First-principles data

Within r²SCAN, KLaHf<sub>2</sub>S<sub>6</sub> in P4/mmm (remark: doubtful: the cell is unstable against strain in DFT) is found to have an elastic constant C44 of 25.77 GPa, a Poisson's ratio (Hill average) of 0.297, a longitudinal speed of sound in a polycrystal of 5.178 km/s, a transverse speed of sound in a polycrystal of 2.781 km/s and an elastic Debye temperature of 319.6 K.